DFT results

SrCa₃SiGeO₈ in C2, No. 5 by HSE06 -> density 3.680 g/cc, nearest-neighbor distance averaged over all atoms 1.886 Å, unit-cell parameter a 6.301 Å, unit-cell parameter b 10.08 Å, lattice constant c 6.954 Å, lattice parameter β (conventional cell) 116.8 deg
ilmenite-type calcium metaplumbate in R-3, No. 148 by MACE-MPA-0+D3(BJ) (machine-learned potential) -> C44 47.73 GPa, Poisson's ratio from the Hill-averaged bulk and shear moduli 0.322, longitudinal wave speed c_L in a polycrystal 5.090 km/s, polycrystalline shear wave velocity 2.606 km/s, elastic-constant Debye temperature T_D 356.4 K
MgY₃O in Pmmm, No. 47 by HSE06 -> calculated E_gap 0.0 eV
Ba₂ZnCuAl₆ in R-3m, No. 166 by rev-vdW-DF2 -> average DOS within approximately ±0.2 eV of the Fermi level 0.500 states/eV per atom
VZr3Ti2N6 in P-3m1 by vdW-DF-cx -> calculated E_gap 0.0 eV
Ta₂P₃ in P-6m2, No. 187 by optPBE-vdW -> lowest q = 0 optical phonon frequency ν_opt (minus sign if imaginary) 103.1 1/cm
Ca2LaNbO6 in C2/m by HSE06 -> calculated minimum direct energy gap 4.678 eV
ScCoC₂ in Amm2, No. 38 by PBEsol -> bulk modulus B 197 GPa
half-Heusler ScRhTe, +0.75% (001) biaxial strain by TPSSh -> mean atomic volume 21 A^3/atom
PdCu₄Bi in F-43m, No. 216, in the PdCu₄Sb lattice by PET-OMAD-S (machine-learned potential) (remark: without LO-TO splitting) -> highest phonon wavenumber at q = 0 (without LO–TO splitting) 328 1/cm
ZrPb₂CGe₂ in I-4m2, No. 119 by r2SCAN (remark: without LO-TO splitting) -> highest phonon wavenumber at q = 0 (without LO–TO splitting) 514 1/cm
Sr₄Ir₄CdInSi₂ in I4mm, No. 107 by PBEsol -> mean atomic volume 24 A^3/atom
MgMo₂O₄ in Fd-3m, No. 227, pressure: 6 GPa by BLYP -> average DOS within approximately ±0.4 eV of the Fermi level 0.511 states/eV per atom
TaNb₃AsBi₃ in Pmm2, No. 25, +1.2% strain applied along the [010] axis by r2SCAN (remark: without LO-TO splitting) -> highest phonon wavenumber at q = 0 (without LO–TO splitting) 238 1/cm
CuAuZnGeS₄ in I-4, No. 82 by HSE06 -> calculated minimum direct energy gap 1.546 eV
Zr₄InB₂S in P-6m2, No. 187 by SevenNet-0 (machine-learned potential) -> enthalpy of formation -0.9 eV per atom
titanium(IV) oxide (TiO₂) in Pmmn, No. 59 by PBEsol (remark: doubtful) -> average κ_L at room temperature 14.55 W/m·K, average lattice thermal conductivity of the isotopically pure crystal at room temperature 14.64 W/m·K; vs expt.: TiO2 (phase not stated): thermal conductivity 8.4 W/(m K) (298 K)
barium yttrium oxide (BaY₂O₄) in Fd-3m, No. 227, +2.25% (110) biaxial strain by PET-OMAD-S (machine-learned potential) -> ΔE vs. the undeformed cell 7.491 meV per atom, average in-plane stress (tensile positive) 3.529 GPa
MgMnCr₄Se₈ in F-43m, No. 216 by B3PW91 -> magnetic moment 1.2 μB per atom
GaSiO₃ in P-31m, No. 162 by DD-RSH-CAM -> calculated minimum direct energy gap 7.131 eV
SrMoO4 in Cmcm by PBEsol -> calculated minimum direct energy gap 3.914 eV
ZrNi2B2 in I4/mmm by r2SCAN -> ρ_0λ along c 6.717 10⁻¹⁶ Ω m²
WRu₃C₄ in R3m, No. 160 by optB88-vdW -> mean atomic volume 12 A^3/atom
silver zinc phosphate (AgZnPO₄) in I-4, No. 82, +0.8% (001) biaxial strain by revM06 -> calculated E_gap 5.8 eV